DFT results

Formula & Symmetry & System & Method & Remark & Vacuum work function [eV] \\
\hline
(100)-oriented Ti5In2Bi surface & I4/mmm & t_film = 8.4 Å & HISS & - & 4.22 \\
(100)-oriented LaFeIrSi2 surface & I-4m2 & t_film = 6.1 Å & hybrid DFT (HSE06) & - & 3.76 \\
Sr2PdAg & - & (110)-oriented film, around 13 angstroms thick, outermost silver swapped out for lithium & DFT (LDA) & - & 1.70 \\
(11-20)-oriented IrNiSi4 surface & R-3m & t_film = 7.8 Å & DFT (r2SCAN) & - & 5.07 \\
(010)-oriented MgSc5N6 surface & C2/m & t_film = 14.2 Å & DFT-PBEsol & - & 4.17 \\
InGa3Se4 & - & Si incorporated on the Ga sublattice (site 1 of 3) in a sheet, 16.7% Si doping & hybrid DFT (HSE06) & doubtful & 3.98 \\
(001)-oriented Ir6CoGa5 surface & Immm & t_film = 19.1 Å & DFT (LDA) & - & 5.24 \\
(100)-oriented TaNbC2 surface & P4/nmm & t_film = 7.9 Å & r²SCAN+SOC & - & 3.87 \\
(110)-oriented MgNbRuAl surface & F-43m & t_film = 8.8 Å & DFT (r2SCAN) & - & 4.18 \\
(110)-oriented Sr2MgAu surface & P4/mmm & t_film = 13.4 Å & DFT-PBEsol & - & 2.72 \\
(11-20)-oriented KRhSe2 surface & R-3m & t_film = 5.8 Å & DFT (r2SCAN) & - & 3.63 \\
ZrCoBC & - & (100) film, about 10 Å thick (on the ordered crystal's own axes), with Fe for the outermost Co & DFT (r2SCAN) & - & 4.12 \\
(11-20)-oriented Y3C2 surface & R-3m & t_film = 7.2 Å & vdW-DF3-opt2 & - & 2.80 \\
Ti4Ir3 & - & (10-10)-oriented film, around 13 angstroms thick, outermost titanium swapped out for zirconium & DFT (r2SCAN) & - & 3.35 \\
(100)-oriented HfWSi surface & Pnma & t_film = 13.8 Å & DFT-PBEsol & - & 3.48 \\
CaMgGa2Al & - & (100)-oriented film, around 11 angstroms thick, outermost aluminum swapped out for indium & DFT-PBEsol & - & 4.01 \\